{"formula": "cubic Laves phase PuPt₂", "xc": "PBEsol+SOC", "density of states within about 0.2 eV of the Fermi level [states/eV per atom]": 2.255, "largest spin moment on one atom [μB]": 4.680, "largest orbital moment on one atom, in size [μB]": 2.573}
{"formula": "KIrTe₂", "sg": "P3̄m1, no. 164", "xc": "DFT-r2SCAN", "calculated band gap [eV]": 1.12}